GGA-PBEsol gives N3 Ta1 W2 [Amm2] (-1.5% biaxial strain parallel to (100)) a DOS within ~0.2 eV of EF of 0.424 states/eV per atom, an energy relative to the unstrained structure of 11.36 meV per atom and a mean in-plane normal stress in the tension-positive convention of -12.11 GPa.